Calculated properties

cubic BaSnO3 in Pm-3m, neutral Sn vacancy, 40-atom cell / GGA-PBE / mean outward shift of the defect site's first shell of neighbours: 0.116 Å / largest shift of a host atom: 0.133 Å
AlGa5As6 in No. 146, neutral As-on-Ga antisite defect (As_Ga) (site 1 of 3), supercell of 24 atoms / GGA-PBEsol / mean outward shift of the defect site's first shell of neighbours: 0.118 Å / largest shift of a host atom: 0.125 Å